Computed values

## rutile SnO2(110) hydroxylated to 4.7 terminal OH and 4.7 bridging OH per nm², O atom (in C2H3O2; bonded to C, and to Sn of the surface) of the adsorbed product of the step OH* + AcOH → OAc* + H2O, at a coverage of 0.78/nm²
r2SCAN+rVV10 results
remark: the product may have lower forms
bond length O-C: 1.30 Å
bond length O-Sn (to the surface): 2.06 Å
height above the adsorbate-free surface's top heavy atom: 0.1 Å

## initially bare 4H-SiC(11-20), after adsorbing 1.9 H per nm², 1.07 nm² cell
r2SCAN+rVV10 results
remark: from a provisional projection
mean ICOHP of the intact back bonds to C before the modification (surface Si bonded to 1 H of the added atoms): -8.46 eV
mean ICOHP of the intact back bonds to C after the modification (surface Si bonded to 1 H of the added atoms): -7.00 eV

## aqueous conversion of CH3C(O)OOH + SiF3(Si(GeH3)3) into CH3COOH + SiF3(OSi(GeH3)3), undissociated solutes at 1 mol L⁻¹ in pure water, no explicit solvent molecules
PBE0-D3(BJ)/SMD//B3LYP-D4 results
remark: checked against only a few measurements
Gibbs energy of reaction at 25 °C: -477.2 kJ/mol

## In-Ga-O in the amorphous phase (In:Ga at. ratio 1:5), Ga atom (bonded to 4 O; 2.86 Å from the defect) at interstitial H (charge +1; as a hydroxyl; nearest metals Ga at 2.3 Å, In at 2.4 Å, Ga at 2.5 Å, In at 2.7 Å and Ga at 2.8 Å)
r²SCAN results
remark: not checked against measurements; a learned potential made the glass; without the cell's charged background, about 0.2 eV higher per unit of positive charge; with the core hole its sign may differ
initial-state Ga 1s binding-energy shift (relative to its element's mean in the defect-free film): 0.80 eV
initial-state Ga 1s binding-energy shift (relative to the same atom without the defect): 0.17 eV

## V_O with added S near the a-HfO2/a-InGaZnO4 interface, within non-crystalline HfO2, 5.7 Å from interface no. 1
TASK results
remark: one site in one model; a metastable level in HSE06; the passivant doesn't stay bonded at the defect; the defect moves or rebonds away from this site; includes a wider rearrangement of the stack; its depth differs with its charge; the same calculation in HSE06 missed its lab check
transition level above valence band of amorphous InGaZnO4 (+3/+2): 0.66 eV

## thermal ALD of Cu on Cu(111) from [Cu(Me-amd)]2, then H2O, doses: 10 Pa for 2 s then 100 Pa for 10 s, with 5 s purges, Me-amd: N,N'-dimethylacetamidinate
a mean-field microkinetic model on optB88-vdW//rev-vdW-DF2 (worse than guessing on published processes) results
remark: this model missed its lab check; the precursor already loosens a ligand as it lands; the model has no sink for the precursor's carbon, so any that stays limits growth; unlimited, CVD-like growth from an endless supply of gas
net Cu growth per cycle (300 °C): 5600 atoms/nm²
net Cu growth per cycle (400 °C): 160000 atoms/nm²

## polar orthorhombic (Pca21) HfO2 with Si on 3.12% of the cation sites and Ce on 3.12% of the cation sites, stress-free, one quasi-random Hf30SiCeO64 cell, uniform polarization reversal with the polar and spacer layers swapping roles
r²SCAN results
remark: the same calculation in r2SCAN+rVV10 missed its lab check; another path to the same state is lower; real films switch at far lower fields
intrinsic coercive field from the path's steepest slope (forward): 11.6 MV/cm
intrinsic coercive field from the path's steepest slope (backward): 12.0 MV/cm

## amorphous In-Ga-Zn oxide (In:Ga:Zn = 1:1:4), O atom (bonded to 4 Zn; 3.85 Å from the defect) at interstitial H (charge -1; as a hydroxyl; nearest metals Zn at 2.3 Å, Zn at 2.5 Å, Zn at 2.5 Å, Zn at 2.6 Å and Zn at 2.9 Å)
r²SCAN results
remark: such values missed their lab check; a learned potential made the glass; metals trap two of the electrons, and in HSE06 such forms are almost never as stable as charge +1; includes a lasting rearrangement of the glass
quadrupole coupling C_Q of ¹⁷O: 2.79 MHz
field-gradient asymmetry η: 0.33

## P diffusion along the bcc Mo Σ5[001](210) STGB
RPBE results
remark: the same calculation in r2SCAN missed its lab check; may depend on the cell's width
energy of the P interstitial or interstitialcy above the most stable state of P there: 1.07 eV

## diffusion of the pair of substitutional Mn and a vacancy on Al sites in bulk θ-CuAl2
GGA-PBEsol results
remark: not checked against measurements
migration barrier: 0.78 eV

## zinc-blende GaAs [F-43m], B on Ga's site next to O on As's site, charge +1, Cs symmetry
r²SCAN results
remark: the structure may be metastable in r2SCAN
bond length B-O (at the defect, 64-site cell, one k-point): 1.311 Å
net spin moment: 0 μB

## bromellite (BeO), hydrogen–vacancy complex (H_i–Vac_Be), charge 0, C1 symmetry, atom: the defect's H, with 1 O as neighbours
r²SCAN results
harmonic zero-point energy with H less that with D: 89 meV

## hydroxylated α-Al2O3(1-102) with terminal and bridging OH densities of 4.1 and 4.1 nm⁻², band of the O-H stretch of hydrogen-bonded OH bonded to three Al (the 2nd highest in wavenumber of 3 such; one mode per cell) at the reacting site after the step O-H* + SiMe3(NMe2) → O-SiMe3* + HNMe2, A_cell = 1.2 nm²
GGA-PBEsol results
remark: such values missed their lab check in r2SCAN+rVV10; the product may have lower forms
harmonic wavenumber: 2455 cm-1

## the reaction SiH2I2* → SiH2I* + I* on Si-terminated Mo5Si3(110)
optB88-vdW//rev-vdW-DF2 results
remark: not checked against measurements
reaction energy (each species adsorbed separately): -0.92 eV

## cadmoselite (CdSe), potassium at the cadmium position (K_Cd)
DD-RSH-CAM results
distance from the K atom to its nearest neighbour, Se (charge +1): 3.02 Å
displacement of the K atom from the lattice site (charge +1): 2.07 Å
distance from the K atom to its nearest neighbour, Se (charge -1): 2.99 Å
displacement of the K atom from the lattice site (charge -1): 0.62 Å

## the aqueous cleavage of the Sn-N bond of SnF3-NHSn(OH)3 (a cluster model of the oxidised surface of a nitride of Sn) by OH⁻, 3 further explicit waters, etchant at 1 mol/L, hydrolysis
B3LYP-D4/C-PCM results
remark: this method missed its lab check; rough, as its top isn't a saddle; the metal has fewer neighbors than in many solids, so may react far more easily than its film; the metal may hold too few waters; ωB97M-V's barriers on metals are below measured ones; forms with a further bridge, which can be much lower, were left out
Gibbs energy rise at 25 °C (between the two points that set ωB97M-V's barrier): 91.0 kJ/mol